Computed values

r2SCAN run on Ta4SiO12 [I-4] finished: volume = 12.7 Å³ per atom
r2SCAN+U run on Al2CoNiO6 [R3] finished: volume = 8.8 Å³ per atom